[DFT-r2SCAN] Hf2PtCu (P21/m) (remark: metallic, and in good metals electrons carry most of the heat): Pugh's ductility index (B/G) = 2.95, speed of sound (longitudinal) = 4.07 km/s, transverse acoustic velocity = 1.96 km/s, average sound velocity = 2.21 km/s, characteristic Debye temperature Θ = 252 K, minimum lattice contribution to the thermal conductivity = 0.65 W/mK
[DFT-r2SCAN] Y7Ni2Te2 (Imm2) (remark: metallic, and in good metals electrons carry most of the heat): Pugh's ductility index (B/G) = 2.02, speed of sound (longitudinal) = 4.27 km/s, transverse acoustic velocity = 2.33 km/s, average sound velocity = 2.60 km/s, characteristic Debye temperature Θ = 259 K, minimum lattice contribution to the thermal conductivity = 0.56 W/mK
[DFT-r2SCAN] Mn3RhAl4 (P2/m) (remark: metallic, and in good metals electrons carry most of the heat): Pugh's ductility index (B/G) = 1.66, speed of sound (longitudinal) = 5.85 km/s, transverse acoustic velocity = 3.38 km/s, average sound velocity = 3.75 km/s, characteristic Debye temperature Θ = 467 K, minimum lattice contribution to the thermal conductivity = 1.2 W/mK
[DFT-r2SCAN] Pt8Si (I4/mmm) (remark: metallic, and in good metals electrons carry most of the heat): Pugh's ductility index (B/G) = 5.55, speed of sound (longitudinal) = 4.11 km/s, transverse acoustic velocity = 1.56 km/s, average sound velocity = 1.77 km/s, characteristic Debye temperature Θ = 215 K, minimum lattice contribution to the thermal conductivity = 0.66 W/mK
[DFT-r2SCAN] Zr2Rh5Sn (Pbam) (remark: metallic, and in good metals electrons carry most of the heat): Pugh's ductility index (B/G) = 2.17, speed of sound (longitudinal) = 5.61 km/s, transverse acoustic velocity = 3.00 km/s, average sound velocity = 3.35 km/s, characteristic Debye temperature Θ = 396 K, minimum lattice contribution to the thermal conductivity = 1.0 W/mK
[DFT-r2SCAN] YAuZn4 (P-6m2) (remark: metallic, and in good metals electrons carry most of the heat): Pugh's ductility index (B/G) = 2.10, speed of sound (longitudinal) = 4.36 km/s, transverse acoustic velocity = 2.35 km/s, average sound velocity = 2.62 km/s, characteristic Debye temperature Θ = 302 K, minimum lattice contribution to the thermal conductivity = 0.75 W/mK
[r2SCAN+rVV10] zirconium nitride iodide (R-3m): Pugh's ductility index (B/G) = 1.94, speed of sound (longitudinal) = 3.76 km/s, transverse acoustic velocity = 2.08 km/s, average sound velocity = 2.32 km/s, characteristic Debye temperature Θ = 250 K, minimum lattice contribution to the thermal conductivity = 0.58 W/mK
[DFT-r2SCAN] TiNi6Al (P4/mmm) (remark: metallic, and in good metals electrons carry most of the heat): Pugh's ductility index (B/G) = 2.08, speed of sound (longitudinal) = 6.57 km/s, transverse acoustic velocity = 3.56 km/s, average sound velocity = 3.97 km/s, characteristic Debye temperature Θ = 529 K, minimum lattice contribution to the thermal conductivity = 1.5 W/mK